DFT results

bare W(110) slab, reaction ZrCp(NMe2)3 → C11H22N3Zr* + H* (by C-H scission; ZrCp(NMe2)3 = (cyclopentadienyl)tris(dimethylamido)zirconium) at a full inhibitor layer of aniline (bound by aniline → C6H6N* + ½ H2; 2.0 per nm²), 1.48 nm² supercell, gas pressure 10 Pa
functional: transition-state theory on rev-vdW-DF2//r²SCAN+rVV10
remark: not checked against measurements; assumes that the H is carried off; its electronic state is in doubt; with estimated vibrations
log10 of the net rate per site in s⁻¹, ignoring competing reactions (150 °C): -2.0
log10 of the net rate per site in s⁻¹, ignoring competing reactions (250 °C): -3.0
log10 of the net rate per site in s⁻¹, ignoring competing reactions (350 °C): -3.6

amorphous InGaZnO<sub>4</sub> quenched at 3 K/ps, O atom (neighbours Ga at 1.80 Å (which has 4 O), Zn at 1.93 Å (4 O), In at 2.21 Å (6 O)), no defects, quench no. 2, restructured to lower energy, spectral broadening 1 eV, energy calibration based on the experimental peak position of ZnO
functional: r²SCAN with half a core hole
remark: such values missed their lab check; a learned potential made the glass
onset of the O K-edge absorption (where the cross-section reaches 0.25 Mb): 532.01 eV
centroid of the O K-edge absorption (over 528 to 548 eV): 538.98 eV
peak energy of the O K-edge absorption (1st of 3 peaks): 534.2 eV
peak energy of the O K-edge absorption (2nd of 3 peaks): 537.3 eV
peak energy of the O K-edge absorption (3rd of 3 peaks): 546.3 eV

solution-phase reaction HF + Si(OH)<sub>2</sub>(OSiH<sub>3</sub>)(CH<sub>2</sub>SiH<sub>3</sub>) → SiH<sub>3</sub>(OH) + SiF(OH)<sub>2</sub>(CH<sub>2</sub>SiH<sub>3</sub>) (solvent: water), non-ionized species at 1 mol·L⁻¹ in pure water, solvent not modeled explicitly
functional: DLPNO-CCSD(T)/CBS//B3LYP-D4 plus ωB97M-V/SMD solvation
remark: checked against only a few measurements; the continuum hydrates HF too weakly
Gibbs energy of reaction at 25 °C: -30.5 kJ/mol

isolated Au atom on defective free-standing ML 1H-MoS<sub>2</sub> (one V_S, upper S sublayer), adsorbed state reached from the upper face, periodic substrate layer of 80 atoms
functional: r²SCAN+rVV10
highest filled level relative to the vacuum (on the atom's side): -4.99 eV
lowest empty level relative to the vacuum (on the atom's side): -4.69 eV

Ru(0001) (clean), band of the Ru-C stretch of CH bonded to two C and Ru (mixed with the Ru-N stretch of NH bonded to C and Ru; the lower in wavenumber of 2 such; one mode per cell) at the reacting site after the step aniline → NHPh* + H* (aniline dissociates at a bond to H), 1.0 nm² supercell
functional: rev-vdW-DF2
remark: not checked against measurements; the product may have lower forms
infrared intensity (per cell, field normal to the surface): 2.5 km/mol

one Rh atom on free-standing pristine graphene, where it lands, in a periodic sheet of 72 atoms
functional: r²SCAN+rVV10
work function (on the atom's side): 3.91 eV

supported Bi_3 cluster on bare AlN(10-10), most stable cluster geometry obtained, surface reaction not included
functional: DFT-PBEsol
remark: the same calculation in r2SCAN+rVV10 missed its lab check
binding energy per atom against isolated adatoms (positive if bound): 0.77 eV
energy to detach one atom as an isolated adatom: 0.75 eV
binding energy per atom against free atoms (positive if bound): 2.97 eV

amorphous SiO<sub>2</sub> surface with Si-CH<sub>3</sub> species at an areal density of 4.1 nm⁻², Cl atom (bonded to Zr; Cl-Zr 2.41 Å; one of 2 alike) of intact adsorbed ZrCl4, θ = 0.69 nm⁻²
functional: HSE06 ΔSCF on r²SCAN+rVV10 geometries
remark: not checked against measurements; one small patch, and a learned potential made the glass; at best metastable, as a reacted form is lower
core-level Cl 2p3/2 binding-energy shift (relative to Cl bonded to Zr in gaseous ZrCl4): -2.83 eV

rearranged clean β-Ga<sub>2</sub>O<sub>3</sub>(010) following O → 2 F substitution at 5.1 sites/nm², removal of one surface atom as GaF3(g), surface unit cell of 1.37 nm²
functional: rev-vdW-DF2//r²SCAN+rVV10
remark: not checked against measurements; a rebuilt layer, which a real surface needn't reach; an upper bound
removal energy (at the easiest site found, with any ligands taken from the surface): 3.89 eV

a free-standing (101) film of 5 cation layers cut from tetragonal (P42/nmc) Hf0.5Zr0.5O2, indexed on a 3.6 × 3.6 × 5.2 Å cell, Hf and Zr in alternate planes, with 2 H2O taken up on each face per 45 Å² cell
functional: r²SCAN+rVV10
remark: not checked against measurements; it may have no barrier to the lower form; sensitive to the arrangement of H; only metastable; the k-mesh can miss a band edge
ionisation energy (face with the higher vacuum level): 6.89 eV
ionisation energy (face with the lower vacuum level): 6.47 eV
electron affinity (face with the higher vacuum level): 2.30 eV
electron affinity (face with the lower vacuum level): 1.88 eV
calculated band gap (counting any surface states): 4.59 eV

InMe3 adsorbed on Si0.5Ge0.5(100)-(2×1), with one H on each dimer atom, molecular adsorption, coverage 0.82 nm⁻²
functional: RPA+rSE@PBEsol//r²SCAN+rVV10
remark: not checked against measurements; one random arrangement of the alloy; at best metastable, as a reacted form is lower in r2SCAN+rVV10
adsorption energy (negative if bound): -0.55 eV

amorphous Ga-Zn oxide (Ga:Zn = 1:1), Ga atom (bonded to 4 O; 3.00 Å from the defect) at an O vacancy holding two H (charge +2; as one H on metal and a hydroxyl; the missing O was bonded to 2 Ga and 2 Zn; nearest metals Ga at 1.8 Å, Zn at 2.6 Å, Zn at 2.9 Å, Ga at 3.0 Å and Zn at 3.1 Å)
functional: LAK on r²SCAN geometries
remark: such values missed their lab check; a learned potential made the glass
quadrupole coupling C_Q of ⁷¹Ga: -25.4 MHz